| Crystal | Symmetry | System | Method | Remark | Result |
|---|---|---|---|---|---|
| hafnium dioxide | Pca21 | C–Zr complex (C_O–Zr_Hf), charge -2, at a 4-fold site of O, C1 symmetry, local vibrational mode: the only one | RPBE at r²SCAN's lattice | its lab check passed, but had no case like this | wave number within the harmonic approximation 859 1/cm |
| wurtzite aluminium nitride | - | B–O complex (B_Al–O_N), charge -1, C1 but nearly Cs symmetry, local vibrational mode: the only one, in a phonon gap | r2SCAN | its lab check passed, but had no case like this | wave number within the harmonic approximation 603 1/cm; harmonic vibrational frequency with the defect's ¹¹B replaced by ¹⁰B 607 1/cm |
| α-cristobalite SiO2(101) with 4.9 single silanols per nm² | - | band of the Si-O stretch of OH bonded to Hf and Si (one mode per cell) at the reacting site after the step O-H* + HfCp(NMe2)3 → O-Hf(NMe2)3* + CpH, 1.6 nm² cell | PBEsol | such values missed their lab check in r2SCAN+rVV10; the product may have lower forms | wave number (harmonic) 845 1/cm |
| p(2×2) asymmetric-dimer phase of bare Si(100) | - | band of the N-C stretch of CH3 bonded to N (mixed with the N-C stretch of CH2 bonded to C and N; rock of CH3 bonded to N; the higher in wavenumber of 2 such; one mode per cell) at the reacting site after the step Hf(NEtMe)4 → Hf(NEtMe)3* + NEtMe*, 1.2 nm² cell | r²SCAN+rVV10 | the product may have lower forms | wave number (harmonic) 1167 1/cm |
| bare β-Si3N4(0001) | - | band of the Si-C stretch of CH3 bonded to two Si (one mode per cell) at the reacting site after the step SiMe3(NMe2) → SiMe3* + NMe2*, 1.5 nm² cell | r²SCAN+rVV10 | such values missed their lab check in r2SCAN+rVV10; the product may have lower forms; less sure, as it couples to atoms that were held | wave number (harmonic) 628 1/cm |
| hexagonal gallium mononitride | - | Be interstitial defect, charge +2, C3v symmetry, local vibrational mode: the 2nd highest of 3, in a phonon gap | RPBE at r²SCAN's lattice | its lab check passed, but had no case like this | wave number within the harmonic approximation 475 1/cm |
| amorphous InGaZnO4 surface with 6.9 OH groups per nm² | - | band of the Ga-O stretch of OH bonded to Ga (one mode per cell) at the reacting site after the step O-SiH2(NEt2)* + H2O → O-SiH2(OH)* + HNEt2 (earlier: SiH2(NEt2)2 binds at O-H and loses NEt2 as HNEt2), 1.2 nm² cell | PBEsol | such values missed their lab check in r2SCAN+rVV10; one small patch, and a learned potential made the glass; the product may have lower forms | wave number (harmonic) 582 1/cm |
| (0001)-oriented α-Al2O3 with a hydroxylated surface (15.3 bridging OH sites/nm²) | - | band of the bend of OH bonded to two Al (the 2nd highest in wavenumber of 4 such; 2 modes per cell) at the reacting site after the step O-H* + Si(nPr)Cl3 → O-Si(nPr)Cl2* + HCl, 1.4 nm² cell | r²SCAN+rVV10 | such values missed their lab check in r2SCAN+rVV10; the product may have lower forms; less sure, as it couples to atoms that were held | intensity-weighted band centre (harmonic) 878 1/cm; harmonic wavenumber ν̃ of the deuterated analogue (D instead of H) 692 1/cm |